DFT results

HfIr6Si4 [P-6m2], neutral Hf-on-Ir antisite (11-fold site), 33-atom cell, from the pure elements; r²SCAN; ΔE_f 0.2 eV
LaRhC2 [P41, tetragonal], neutral Rh self-interstitial, relative to the pure elements, supercell of 32 atoms; r2SCAN+rVV10+SOC (remark: doubtful: it includes the strain energy of another functional's geometry); ΔE_f 1.6 eV
HfCrRuAl [F-43m, cubic], neutral Ru vacancy defect, relative to the pure elements, supercell of 32 atoms; PET-OMat-S (machine-learned potential); ΔE_f 3.0 eV
Hf4ZrS8Te2, neutral Zr antisite on the Hf site (5-fold site) in a sheet, relative to the pure elements, supercell of 30 atoms; r2SCAN+SOC (remark: doubtful: it includes the strain energy of another functional's geometry); ΔE_f 0.0 eV